Simulation summary

r2SCAN+rVV10 gives an AgGaTeS(101) slab (space group I212121) (outermost layer Te, subsurface Ga, from the bulk band edges) an electron affinity of 4.45 eV.

DFT-r2SCAN predicts that a scheelite-type CaMoO4(112) slab (outermost layer O, subsurface O, from the bulk band edges) has an electron affinity of 3.96 eV.

DFT-HSE06 predicts that a SrCuSF(100) slab (space group P4/nmm) (outermost layer SrCuSF, subsurface SrCuSF, from the bulk band edges) has an electron affinity of 1.27 eV.

DFT-r2SCAN predicts that the (01-2) surface of Gd4Hf3O12 (space group P-1) (ending in 2 O over O, from the bulk band edges) has an electron affinity of 1.69 eV.

DFT-r2SCAN predicts that a BiCrO4F(001) slab (space group C2/m) (outermost layer O, subsurface CrO, from the bulk band edges) has an electron affinity of 6.12 eV.

DFT-HSE06 predicts that the (10-2) surface of As2S3O12 (space group P21/c) (ending in O over half a plane of O and O, from the bulk band edges) has an electron affinity of 3.14 eV.

DFT-r2SCAN predicts that a Ti2Pt2GaBi(101) slab (space group I-42d) (outermost layer Pt, subsurface TiBi, from the bulk band edges) has an electron affinity of 3.63 eV.

DFT-r2SCAN predicts that the (010) surface of Cu2V2O7 (space group Fdd2) (ending in O over CuO, from the bulk band edges) has an electron affinity of 5.60 eV.